According to PET-OMat-S (machine-learned potential), alpha-Zn3P2 (P42/nmc) (-3% biaxial strain in the (100) plane) has an E(ε) − E(0) of 14.09 meV per atom and an average in-plane stress (tensile positive) of -4.043 GPa. At the rev-vdW-DF2 level, ZrPtSe4 (P2/m) (under +2.25% shear between [001] and [010]) shows an E(ε) − E(0) of 1.059 meV per atom and a shearing stress (τ) of 0.623 GPa. According to DFT-PBE, ordered Cd0.2Zn0.8Te (I-4m2) (biaxially strained by +0.5% in the (001) plane) has an E(ε) − E(0) of 0.202 meV per atom and an average in-plane stress (tensile positive) of 0.273 GPa. At the DFT-PBEsol level, YBi2O4Cl (P4/mmm) (+2.25% biaxial strain in the (110) plane) shows an E(ε) − E(0) of 7.910 meV per atom and an average in-plane stress (tensile positive) of 3.560 GPa. According to DFT-PBEsol, a sheet of InGaSSe (-1.5% biaxial strain in its plane) has an E(ε) − E(0) of 3.676 meV per atom and a mean normal membrane stress (tension positive) of -1.334 N/m. According to GFN1-xTB (tight binding), Sn2GeSi2 (Imm2) (-1.2% uniaxial strain along [100]) has an E(ε) − E(0) of 0.801 meV per atom and a longitudinal stress in uniaxial tension (+) or compression (−) of -0.787 GPa. According to DFT-PBE, monoclinic HfO2 (P2_1/c) (biaxially strained by -3% in the (100) plane) has an E(ε) − E(0) of 28.16 meV per atom and an average in-plane stress (tensile positive) of -12.46 GPa. At the PET-MAD-S 1.6+D3(BJ) (machine-learned potential) level, InGaAlN3 (P3m1) (+1.5% biaxial strain parallel to (0001), zero out-of-plane strain) shows an E(ε) − E(0) of 7.250 meV per atom and an average in-plane stress (tensile positive) of 6.078 GPa. According to SevenNet-0+D3(BJ) (machine-learned potential), BaSrTi2O6 (Cm) (uniaxial [010] strain of -1%) has an E(ε) − E(0) of 0.818 meV per atom and a longitudinal stress in uniaxial tension (+) or compression (−) of -2.067 GPa. At the GFN1-xTB (tight binding) level, Si6Ge5Sn (Cm) (under +3% shear between [010] and [100]) shows an E(ε) − E(0) of 1.850 meV per atom and a shearing stress (τ) of 0.831 GPa. According to PET-MAD-S 1.6 (machine-learned potential), ordered Ge0.25Si0.75 (P2/m) (+2.4% biaxial strain parallel to (001), zero out-of-plane strain) has an E(ε) − E(0) of 14.83 meV per atom and an average in-plane stress (tensile positive) of 4.512 GPa. According to DFT-PBEsol, BaSrHfTiO6 (P4/nmm) (biaxially strained by -2.25% in the (001) plane) has an E(ε) − E(0) of 17.92 meV per atom and an average in-plane stress (tensile positive) of -9.877 GPa. At the rigid-ion Morse (force field) level, cubic SrTiO3 (Pm-3m) (+1.5% biaxial strain in the (001) plane) shows an E(ε) − E(0) of 4.144 meV per atom and an average in-plane stress (tensile positive) of 3.580 GPa. According to DFT-PBE, orthorhombic PdGe (uniaxial [001] strain of -0.75%) has an E(ε) − E(0) of 0.334 meV per atom and a longitudinal stress in uniaxial tension (+) or compression (−) of -0.695 GPa. According to DFT-PBE, defect chalcopyrite CdIn2Se4 (biaxially strained by +3.6% in the (100) plane) has an E(ε) − E(0) of 7.023 meV per atom and an average in-plane stress (tensile positive) of 1.082 GPa. According to MACE-MPA-0 (machine-learned potential), VO2 (I4/mmm) (biaxially strained by +0.5% in the (100) plane) has an E(ε) − E(0) of 0.212 meV per atom and an average in-plane stress (tensile positive) of 0.289 GPa. According to SevenNet-l3i5 (machine-learned potential), tetragonal perovskite BaTiO3 (uniaxial [110] strain of +2.4%) has an E(ε) − E(0) of 5.222 meV per atom and a longitudinal stress in uniaxial tension (+) or compression (−) of 5.204 GPa. According to DFT (LDA), CrPb2O5 (C2/m) (uniaxial [100] strain of +1.6%) has an E(ε) − E(0) of 0.935 meV per atom and a longitudinal stress in uniaxial tension (+) or compression (−) of 1.218 GPa. According to DFT (LDA), Mg2NCl (R-3m) (under +4.5% shear between [11-20] and [1-100]) has an E(ε) − E(0) of 7.934 meV per atom and a shearing stress (τ) of 4.125 GPa. According to PET-MAD-S 1.6 (machine-learned potential), SnP (I4mm) (-3% biaxial strain parallel to (001), zero out-of-plane strain) has an E(ε) − E(0) of 29.09 meV per atom and an average in-plane stress (tensile positive) of -7.540 GPa. According to PBE+D3(BJ), MgZn3S3Te (P3m1) (uniaxial [11-20] strain of +1.5%) has an E(ε) − E(0) of 0.973 meV per atom and a longitudinal stress in uniaxial tension (+) or compression (−) of 0.959 GPa. At the DFT-PBEsol level, InGa2AlO6 (R3) (+3% uniaxial deformation along [1-100], cell otherwise fixed) shows an E(ε) − E(0) of 9.255 meV per atom and a longitudinal stress in uniaxial tension (+) or compression (−) of 9.868 GPa. At the DFT-PBE level, Sn3Si4Ge7 (R3m) (biaxially strained by +1.5% in the (0001) plane) shows an E(ε) − E(0) of 4.400 meV per atom and an average in-plane stress (tensile positive) of 1.911 GPa. At the MACE-MPA-0 (machine-learned potential) level, ZnNi2O4 spinel (biaxially strained by +2.4% in the (111) plane) shows an E(ε) − E(0) of 10.62 meV per atom and an average in-plane stress (tensile positive) of 6.902 GPa. At the DFT-PBE level, Ba2ZrTiO6 (P4/mmm) (biaxially strained by +2% in the (100) plane) shows an E(ε) − E(0) of 10.31 meV per atom and an average in-plane stress (tensile positive) of 5.893 GPa. At the MACE-MPA-0 (machine-learned potential) level, orthorhombic LaTaO4 (biaxially strained by -1.2% in the (001) plane) shows an E(ε) − E(0) of 2.627 meV per atom and an average in-plane stress (tensile positive) of -2.510 GPa. At the rVV10 level, ScGeSbTe4 (R3m) (biaxially strained by +2% in the (0001) plane) shows an E(ε) − E(0) of 5.077 meV per atom and an average in-plane stress (tensile positive) of 1.284 GPa. At the DFT-PBE level, Mg4Zn3O7 (Imm2) (biaxially strained by +3% in the (010) plane) shows an E(ε) − E(0) of 11.97 meV per atom and an average in-plane stress (tensile positive) of 6.217 GPa. According to PET-OMAD-S (machine-learned potential), CdInAlO4 (R3m) (uniaxial [0001] strain of +2%) has an E(ε) − E(0) of 2.928 meV per atom and a longitudinal stress in uniaxial tension (+) or compression (−) of 3.854 GPa. At the Tersoff (force field) level, GeSi2 (Cm) (uniaxial [100] strain of -2%) shows an E(ε) − E(0) of 3.662 meV per atom and a longitudinal stress in uniaxial tension (+) or compression (−) of -2.768 GPa. According to RPBE, ordered In0.5Al0.5Sb (P3m1) (+1% biaxial strain parallel to (0001), zero out-of-plane strain) has an E(ε) − E(0) of 2.021 meV per atom and an average in-plane stress (tensile positive) of 0.903 GPa. At the DFT-PBE level, SnGeO4 (I-4m2) (-1.2% uniaxial strain along [001]) shows an E(ε) − E(0) of 0.845 meV per atom and a longitudinal stress in uniaxial tension (+) or compression (−) of -1.689 GPa.